{"compound": "HgZnO2", "space_group": "Cmmm", "method": "SevenNet-l3i5 (machine-learned potential)", "cell volume per atom [Å3/atom]": 16.0}